Crystal, System, Method, Remark, Result
"dehydrated a-SiO2 surface carrying free OH groups (1.4 per nm²) alongside strained, exposed Si atoms", "surface Si atom (bonded to 3 O, and to O of the adsorbate; 3.0 Å below the adsorbate-free surface's top heavy atom) beside reacted butanal (inserted into a surface Si-O bond), coverage 0.69 per nm²", r2SCAN on r2SCAN+rVV10 geometries, "one small patch, and a learned potential made the glass; the surface is metastable, as it has a lower form; other products may be lower", "Bader atomic charge q(Si) in the electronic ground state 3.23 e; Bader charge on core-ionised Si, counting the hole's positive charge 3.48 e"
clean Si(100)-p(2×2) with buckled dimers, "surface Si atom (bonded to 3 Si, and to F of the adsorbate; 0.3 Å below the adsorbate-free surface's top heavy atom; one of 3 alike) beside reacted SF6 (split into F3S (on Si) and 3 × F (on Si)), coverage 0.85 per nm²", r2SCAN on r2SCAN+rVV10 geometries, other products may be lower, "Bader atomic charge q(Si) in the electronic ground state 0.84 e; Bader charge on core-ionised Si, counting the hole's positive charge -0.23 e; range (max − min) of Si 2p3/2 shifts over like atoms in the initial-state approximation 0.15 eV"
"clean (010) face of orthorhombic NiSi (Pnma, shortest axis b)", "surface Si atom (bonded to 4 Ni, and to O of the adsorbate; 0.1 Å above the adsorbate-free surface's top heavy atom; one of 2 alike) beside reacted O2 (split into 2 × O (on Si)), coverage 0.89 per nm²", r2SCAN on r2SCAN+rVV10 geometries, "the thin slab distorts; the surface is metastable, as it has a lower form; other products may be lower", "Bader atomic charge q(Si) in the electronic ground state 1.13 e; Bader charge on core-ionised Si, counting the hole's positive charge 0.50 e"